First-principles data

N12 predicts that O4SnZr in P212121 (remark: doubtful: it includes the strain energy of another functional's geometry) has an energy of mixing from ZrO2 and SnO2 in the Pbca structure of 15.24 meV/atom.